Relaxed structures from a DFT study of interstitial Ag at the perfect screw dislocation in ZnS (F-43m)

They can include metastable forms and reference structures, such as a clean host or a free molecule. Learned potentials proposed many of the starting structures, and made any amorphous part.

The defect in the dipole's cell (AgS288Zn288, charge +1), relaxed in r2SCAN:
577
Lattice="20.1315 -18.6379 1.9058 19.5898 18.6379 -1.9058 0 0 15.2456" pbc="T T T"
Zn 13.953 9.623 -0.701
Zn 27.176 9.764 -0.74
S 13.954 11.955 -0.673
Zn 24.965 6.646 -0.627
S 18.364 8.9 -0.552
S 24.977 8.975 -0.593
S 22.776 5.847 -0.523
Zn 18.359 6.567 -0.527
Zn 20.558 9.7 -0.514
Zn 16.146 12.748 -0.474
S 20.553 12.031 -0.414
Zn 22.746 12.834 -0.438
S 16.105 15.081 -0.246
S 22.702 15.163 -0.219
Zn 18.293 15.893 -0.164
S 1.886 -0.386 0.154
Zn 37.191 0.345 0.228
Zn 4.066 0.428 0.209
Zn 25.159 -2.678 0.28
S 34.974 -0.464 0.304
Zn 11.923 -2.74 0.399
S 8.473 -0.346 0.404
S 4.03 2.751 0.44
Ag 31.782 -0.725 0.454
S 29.628 -3.467 0.557
Zn 6.221 3.536 0.615
Zn 32.759 3.477 0.659
S 6.223 5.864 0.664
Zn 29.622 -5.834 0.76
S 32.713 5.806 0.792
Zn 8.432 6.604 0.885
Zn 10.633 9.7 0.94
S 30.47 2.887 0.988
Zn 28.273 6.654 1.038
Zn 9.795 -5.753 1.128
S 10.656 2.679 1.066
S 12.853 5.776 1.118
S 28.282 8.98 1.14
Zn 10.639 0.352 1.159
S 15.063 8.869 1.217
S 7.59 -6.543 1.308
Zn 31.801 -3.285 1.335
Zn 12.866 3.438 1.27
Zn 26.057 3.554 1.339
S 26.08 5.875 1.268
Zn 15.058 6.536 1.276
Zn 23.866 9.741 1.327
S 9.81 -3.423 1.36
S 17.287 2.674 1.446
S 19.474 5.806 1.385
Zn 21.665 6.609 1.384
S 21.672 8.94 1.384
Zn 17.259 9.658 1.351
S 17.255 11.991 1.429
S 23.865 12.072 1.445
S 23.883 2.746 1.489
Zn 19.475 3.476 1.502
Zn 19.447 12.792 1.503
Zn 5.297 -2.659 1.627
S 15.13 -0.461 1.569
S 21.73 -0.391 1.749
S 28.162 -0.363 1.668
Zn 17.314 0.345 1.661
Zn 23.9 0.423 1.708
Zn 30.063 0.818 1.708
S 19.402 15.12 1.718
Zn 21.587 15.934 1.714
S 19.663 -3.515 2.061
Zn 15.258 -2.764 2.074
Zn 21.844 -2.71 2.084
S 5.173 -0.355 2.095
S 38.306 -0.428 2.1
Zn 0.774 0.388 2.079
S 26.288 -3.454 2.24
Zn 19.755 -15.158 2.314
S 17.517 -6.636 2.347
Zn 19.706 -5.84 2.288
S 13.086 -3.553 2.31
Zn 33.872 0.402 2.336
Zn 7.343 0.452 2.311
S 17.556 -15.963 2.363
S 19.742 -12.828 2.426
Zn 21.939 -12.031 2.438
S 21.937 -9.699 2.424
Zn 17.526 -8.962 2.446
S 24.126 -6.576 2.362
Zn 28.476 -2.666 2.38
Zn 15.334 -12.067 2.531
Zn 24.134 -8.911 2.492
Zn 26.321 -5.796 2.477
S 33.845 2.71 2.538
S 7.335 2.769 2.532
S 15.326 -9.742 2.58
Zn 13.107 -5.865 2.553
S 28.559 -9.695 2.679
S 30.762 -6.589 2.718
Zn 31.615 6.621 2.731
S 31.655 -0.38 2.812
S 9.541 5.814 2.819
Zn 10.9 -8.899 2.868
Zn 9.54 3.477 2.926
Zn 29.311 3.667 2.941
S 11.742 8.91 2.874
S 10.903 -6.57 2.989
S 29.375 5.949 2.959
Zn 11.748 6.57 2.995
Zn 32.982 -5.914 3.133
Zn 13.952 9.641 3.104
Zn 27.177 9.768 3.075
S 13.959 11.976 3.132
Zn 6.474 -5.774 3.244
S 11.81 -0.519 3.214
S 13.973 2.647 3.206
S 16.17 5.767 3.195
Zn 24.966 6.651 3.187
S 24.978 8.979 3.219
S 32.932 -3.562 3.307
S 27.162 2.795 3.257
Zn 16.17 3.434 3.33
S 22.778 5.847 3.289
Zn 18.363 6.564 3.283
S 18.371 8.897 3.257
Zn 20.563 9.698 3.296
Zn 16.154 12.76 3.335
Zn 8.599 -2.614 3.415
Zn 13.986 0.306 3.426
S 20.589 2.712 3.422
Zn 22.771 3.519 3.393
S 20.56 12.029 3.394
Zn 22.752 12.834 3.371
S 6.428 -3.44 3.483
Zn 27.061 0.48 3.549
Zn 35.135 -2.767 3.569
S 18.439 -0.423 3.598
Zn 20.618 0.385 3.636
S 16.107 15.087 3.554
S 22.71 15.162 3.587
Zn 18.294 15.895 3.642
S 24.945 -0.373 3.669
Zn 18.55 -2.74 3.945
S 16.372 -3.543 3.999
S 22.957 -3.487 4.023
S 1.887 -0.387 3.959
Zn 4.067 0.428 4.017
Zn 37.2 0.351 4.039
Zn 25.137 -2.685 4.095
S 35.008 -0.47 4.125
S 20.861 -15.924 4.208
S 20.816 -6.608 4.208
Zn 16.411 -5.863 4.249
Zn 23.005 -5.816 4.247
Zn 11.925 -2.739 4.211
S 8.477 -0.345 4.212
Zn 16.473 -15.165 4.295
Zn 23.053 -15.121 4.255
S 23.048 -12.792 4.347
Zn 18.641 -12.056 4.34
S 18.633 -9.728 4.35
Zn 20.829 -8.937 4.323
S 4.03 2.751 4.25
S 16.439 -12.841 4.423
S 25.249 -9.672 4.413
S 14.219 -6.64 4.448
S 27.45 -6.562 4.409
S 29.65 -3.429 4.374
Zn 6.222 3.536 4.426
Zn 25.246 -12.006 4.462
Zn 14.223 -8.962 4.5
Zn 32.729 3.496 4.486
S 6.224 5.865 4.475
Zn 27.453 -8.906 4.559
Zn 29.651 -5.783 4.587
S 32.708 5.82 4.612
S 12.011 -9.691 4.746
Zn 8.433 6.605 4.695
S 30.477 2.823 4.759
Zn 10.635 9.704 4.75
Zn 9.796 -5.749 4.941
Zn 30.335 0.553 4.891
S 10.658 2.68 4.875
S 12.854 5.775 4.926
Zn 28.258 6.689 4.901
Zn 10.642 0.353 4.969
S 15.067 8.867 5.014
S 28.278 9.007 4.97
S 7.591 -6.538 5.12
Zn 12.868 3.438 5.079
S 26.07 5.893 5.092
Zn 15.06 6.535 5.081
Zn 23.866 9.743 5.141
S 9.811 -3.42 5.172
Zn 31.755 -2.698 5.228
Zn 26.046 3.572 5.174
S 19.475 5.807 5.197
Zn 21.666 6.61 5.196
S 21.673 8.941 5.197
Zn 17.262 9.658 5.157
S 17.264 11.99 5.232
S 17.288 2.673 5.259
S 23.874 2.753 5.312
Zn 19.476 3.476 5.316
S 23.865 12.074 5.26
Zn 19.454 12.792 5.31
Zn 5.303 -2.659 5.435
S 15.131 -0.46 5.382
S 28.255 -0.339 5.412
Zn 17.316 0.345 5.474
S 19.416 15.12 5.518
Zn 21.598 15.934 5.52
S 21.713 -0.392 5.577
Zn 23.874 0.431 5.563
S 19.658 -3.516 5.875
Zn 15.259 -2.763 5.887
Zn 21.838 -2.71 5.9
S 5.18 -0.355 5.9
S 38.321 -0.426 5.904
Zn 0.784 0.39 5.887
S 26.274 -3.453 6.049
Zn 19.757 -15.157 6.129
Zn 19.704 -5.841 6.101
S 13.087 -3.551 6.123
Zn 33.852 0.326 6.079
Zn 7.349 0.452 6.12
S 17.559 -15.959 6.178
S 19.743 -12.827 6.238
S 21.939 -9.698 6.235
S 17.516 -6.636 6.159
S 24.129 -6.575 6.172
Zn 28.443 -2.642 6.155
Zn 15.334 -12.067 6.348
Zn 21.94 -12.03 6.251
Zn 17.526 -8.963 6.259
Zn 24.136 -8.909 6.303
Zn 26.326 -5.796 6.285
S 31.671 -0.508 6.346
S 33.827 2.66 6.333
S 7.337 2.769 6.342
S 15.327 -9.741 6.392
Zn 13.109 -5.862 6.367
S 28.562 -9.694 6.489
S 30.768 -6.592 6.524
S 9.542 5.812 6.629
Zn 31.603 6.613 6.552
Zn 10.902 -8.893 6.686
Zn 9.541 3.476 6.736
Zn 29.35 3.576 6.722
S 11.744 8.902 6.68
S 10.904 -6.564 6.803
S 29.383 5.888 6.764
Zn 11.748 6.565 6.804
Zn 32.972 -5.872 6.92
Zn 13.956 9.63 6.9
Zn 27.172 9.776 6.904
S 13.971 11.958 6.904
S 11.808 -0.518 7.025
S 13.972 2.647 7.017
S 16.169 5.768 7.004
Zn 24.96 6.657 7.012
S 24.974 8.984 7.037
Zn 6.473 -5.773 7.059
S 32.957 -3.547 7.089
S 27.173 2.791 7.061
Zn 16.169 3.434 7.141
S 22.772 5.852 7.106
Zn 18.361 6.567 7.093
S 18.367 8.9 7.068
Zn 20.56 9.701 7.108
Zn 16.158 12.755 7.137
Zn 8.597 -2.614 7.229
Zn 13.985 0.307 7.237
S 20.586 2.714 7.239
Zn 22.768 3.524 7.214
S 20.556 12.032 7.209
Zn 22.748 12.836 7.185
S 6.426 -3.439 7.298
Zn 27.157 0.475 7.321
S 16.143 15.081 7.348
Zn 35.138 -2.767 7.385
S 18.434 -0.423 7.416
S 22.704 15.164 7.404
Zn 18.32 15.895 7.443
S 25.007 -0.36 7.473
Zn 20.611 0.388 7.462
S 16.37 -3.545 7.812
S 22.962 -3.482 7.835
Zn 18.548 -2.74 7.76
S 1.908 -0.386 7.76
Zn 4.082 0.43 7.824
Zn 37.205 0.353 7.836
Zn 25.14 -2.673 7.909
S 35.021 -0.465 7.9
S 20.865 -15.923 8.02
S 20.818 -6.607 8.019
Zn 11.924 -2.738 8.023
S 8.474 -0.345 8.025
Zn 16.444 -15.187 8.107
Zn 23.056 -15.12 8.066
Zn 20.827 -8.938 8.134
Zn 16.409 -5.865 8.062
Zn 23.008 -5.812 8.056
S 29.67 -3.441 8.147
S 4.035 2.751 8.061
S 16.433 -12.856 8.234
S 23.049 -12.791 8.158
Zn 18.634 -12.063 8.151
S 18.632 -9.733 8.161
S 25.25 -9.673 8.224
S 27.453 -6.566 8.218
Zn 6.225 3.535 8.237
Zn 25.247 -12.006 8.273
Zn 14.22 -8.967 8.313
S 14.218 -6.644 8.261
Zn 32.723 3.461 8.281
S 6.224 5.863 8.286
Zn 27.455 -8.908 8.368
Zn 29.655 -5.785 8.386
Zn 30.487 0.389 8.396
S 32.709 5.793 8.419
S 30.506 2.71 8.523
Zn 8.433 6.6 8.506
S 12.008 -9.698 8.561
Zn 10.634 9.688 8.557
S 10.656 2.679 8.687
S 12.853 5.773 8.738
Zn 28.272 6.655 8.7
Zn 9.795 -5.748 8.756
Zn 10.639 0.352 8.781
S 15.065 8.863 8.821
S 28.281 8.98 8.779
S 7.589 -6.532 8.939
Zn 12.866 3.436 8.891
S 26.075 5.882 8.903
Zn 15.059 6.532 8.891
S 9.81 -3.419 8.986
Zn 31.809 -2.725 8.998
Zn 26.061 3.558 8.976
S 19.47 5.81 9.01
Zn 21.66 6.613 9.012
S 21.668 8.944 9.011
Zn 17.257 9.66 8.969
Zn 23.861 9.745 8.957
S 17.255 11.993 9.048
S 17.284 2.675 9.072
S 23.884 2.751 9.122
Zn 19.471 3.479 9.129
S 23.861 12.076 9.074
Zn 19.446 12.796 9.125
S 15.128 -0.461 9.194
S 28.34 -0.342 9.189
Zn 5.298 -2.659 9.25
Zn 17.31 0.347 9.289
S 19.404 15.124 9.343
Zn 21.588 15.936 9.338
S 21.737 -0.387 9.387
Zn 23.91 0.428 9.362
S 19.663 -3.515 9.687
Zn 15.257 -2.764 9.7
Zn 21.842 -2.707 9.712
S 5.174 -0.355 9.719
S 38.366 -0.423 9.682
Zn 0.817 0.397 9.685
Zn 33.873 0.307 9.845
Zn 19.755 -15.156 9.939
Zn 19.705 -5.841 9.912
S 13.085 -3.554 9.935
S 26.287 -3.456 9.854
Zn 28.458 -2.637 9.904
Zn 7.345 0.449 9.935
S 17.559 -15.959 9.986
S 19.742 -12.826 10.049
S 21.939 -9.697 10.046
S 17.517 -6.638 9.97
S 24.131 -6.574 9.982
S 31.713 -0.548 10.038
Zn 21.939 -12.029 10.061
Zn 17.524 -8.966 10.069
Zn 24.135 -8.909 10.113
Zn 26.329 -5.797 10.089
S 33.832 2.646 10.141
Zn 15.328 -12.078 10.157
S 15.325 -9.75 10.203
Zn 13.107 -5.866 10.178
S 7.336 2.766 10.155
S 28.56 -9.701 10.299
S 30.77 -6.612 10.328
S 9.54 5.808 10.441
Zn 31.605 6.593 10.355
Zn 10.9 -8.901 10.499
Zn 9.54 3.473 10.549
Zn 29.388 3.507 10.479
S 11.74 8.896 10.496
S 10.902 -6.571 10.616
S 29.396 5.835 10.558
Zn 11.746 6.56 10.617
Zn 32.991 -5.946 10.7
Zn 13.957 9.608 10.716
Zn 27.174 9.764 10.708
S 13.97 11.935 10.719
S 33.033 -3.634 10.824
S 11.806 -0.519 10.837
S 13.969 2.647 10.83
S 16.164 5.771 10.819
Zn 24.962 6.651 10.817
S 24.974 8.979 10.847
Zn 6.47 -5.771 10.875
S 27.194 2.769 10.86
S 22.772 5.85 10.916
Zn 18.357 6.568 10.907
S 18.362 8.902 10.882
Zn 20.555 9.702 10.921
Zn 8.595 -2.615 11.042
Zn 13.982 0.306 11.05
S 20.587 2.714 11.048
Zn 16.165 3.437 10.954
Zn 22.769 3.522 11.018
S 20.551 12.034 11.022
Zn 16.15 12.755 10.956
Zn 22.743 12.836 10.999
S 6.423 -3.437 11.112
Zn 27.204 0.451 11.091
Zn 35.181 -2.781 11.176
S 18.44 -0.423 11.224
S 16.114 15.085 11.187
S 22.7 15.165 11.218
S 25.043 -0.363 11.277
Zn 20.619 0.387 11.265
Zn 18.296 15.899 11.267
S 16.371 -3.546 11.624
S 22.972 -3.48 11.645
Zn 18.549 -2.74 11.571
S 35.137 -0.468 11.62
S 1.891 -0.384 11.587
Zn 4.07 0.428 11.642
Zn 37.293 0.369 11.61
Zn 25.152 -2.676 11.712
S 20.872 -15.918 11.828
S 20.819 -6.606 11.83
Zn 11.922 -2.74 11.834
S 8.472 -0.346 11.84
Zn 16.444 -15.191 11.916
Zn 23.061 -15.117 11.876
Zn 20.826 -8.937 11.944
Zn 16.408 -5.868 11.872
Zn 23.01 -5.811 11.865
S 29.681 -3.48 11.937
S 4.032 2.75 11.873
S 16.433 -12.859 12.045
S 23.049 -12.789 11.969
Zn 18.632 -12.063 11.961
S 18.631 -9.732 11.972
S 25.246 -9.675 12.035
S 27.447 -6.577 12.026
Zn 6.222 3.533 12.049
Zn 25.247 -12.008 12.084
Zn 14.217 -8.974 12.122
S 14.217 -6.65 12.071
Zn 30.462 0.395 12.147
Zn 32.736 3.453 12.081
S 6.221 5.86 12.098
Zn 27.451 -8.918 12.178
Zn 29.65 -5.816 12.186
S 32.71 5.784 12.23
S 30.515 2.696 12.344
Zn 8.431 6.595 12.318
S 12.008 -9.714 12.37
Zn 10.627 9.68 12.372
S 10.655 2.678 12.5
Zn 28.282 6.635 12.485
Zn 9.793 -5.752 12.566
Zn 10.638 0.351 12.594
S 12.851 5.774 12.553
S 15.059 8.868 12.648
S 28.284 8.964 12.58
S 7.589 -6.542 12.748
Zn 31.877 -2.911 12.671
Zn 12.865 3.436 12.704
S 26.08 5.871 12.705
Zn 15.056 6.535 12.709
S 9.809 -3.423 12.797
Zn 26.065 3.548 12.763
S 19.47 5.809 12.821
Zn 21.66 6.612 12.82
S 21.667 8.942 12.821
Zn 17.254 9.658 12.784
Zn 23.861 9.743 12.765
S 17.283 2.675 12.882
S 23.887 2.746 12.925
Zn 19.471 3.478 12.938
S 17.249 11.992 12.863
S 23.861 12.074 12.883
Zn 19.442 12.794 12.939
S 15.128 -0.462 13.004
S 28.376 -0.346 13.011
Zn 5.295 -2.658 13.064
Zn 17.311 0.346 13.096
S 21.743 -0.389 13.19
Zn 23.916 0.422 13.154
S 19.397 15.123 13.156
Zn 21.584 15.934 13.151
S 31.998 -0.703 13.374
S 19.667 -3.514 13.498
Zn 15.256 -2.765 13.509
Zn 21.848 -2.709 13.521
S 5.171 -0.354 13.532
S 38.315 -0.42 13.535
Zn 34.079 0.33 13.546
Zn 0.782 0.389 13.517
Zn 19.765 -15.147 13.748
Zn 19.706 -5.841 13.723
S 13.085 -3.556 13.745
S 26.299 -3.456 13.665
Zn 28.464 -2.636 13.661
Zn 7.342 0.45 13.748
S 17.572 -15.95 13.795
S 17.517 -6.638 13.781
S 24.13 -6.573 13.793
S 19.746 -12.82 13.86
Zn 21.942 -12.026 13.872
S 21.939 -9.695 13.857
Zn 17.523 -8.967 13.88
Zn 24.135 -8.909 13.924
Zn 26.328 -5.801 13.896
Zn 15.327 -12.079 13.966
S 15.324 -9.752 14.014
Zn 13.106 -5.869 13.987
S 33.838 2.638 13.951
S 7.335 2.767 13.967
S 28.554 -9.706 14.112
S 30.756 -6.617 14.149
Zn 31.603 6.599 14.157
Zn 10.899 -8.907 14.304
Zn 29.357 3.508 14.273
S 9.539 5.811 14.255
S 11.739 8.903 14.311
S 10.902 -6.576 14.424
Zn 9.539 3.474 14.362
S 29.393 5.838 14.362
Zn 11.746 6.564 14.432
Zn 32.993 -6.006 14.521
S 11.807 -0.52 14.648
S 13.97 2.647 14.642
S 16.165 5.77 14.632
Zn 6.47 -5.773 14.682
S 32.998 -3.684 14.657
S 27.182 2.769 14.67
Zn 16.167 3.436 14.766
Zn 22.771 3.519 14.822
S 6.424 -3.439 14.921
Zn 8.595 -2.615 14.851
Zn 13.984 0.306 14.861
Zn 27.193 0.461 14.878
S 20.589 2.712 14.855
Zn 35.139 -2.781 15.017
S 18.439 -0.424 15.031
S 25.035 -0.366 15.077
Zn 20.617 0.386 15.067
S 16.371 -3.546 15.433
Zn 18.549 -2.741 15.379
S 22.976 -3.48 15.456
S 20.865 -15.922 15.642
S 20.82 -6.605 15.641
Zn 16.452 -15.181 15.725
Zn 23.056 -15.121 15.689
Zn 16.408 -5.867 15.682
Zn 23.011 -5.811 15.678
S 23.047 -12.792 15.78
Zn 18.636 -12.061 15.773
S 18.632 -9.731 15.784
S 25.242 -9.678 15.847
Zn 20.828 -8.936 15.757
S 27.428 -6.58 15.842
S 16.435 -12.854 15.856
Zn 25.244 -12.011 15.896
Zn 14.217 -8.971 15.932
S 14.217 -6.648 15.882
Zn 27.446 -8.923 15.992
S 12.007 -9.711 16.179
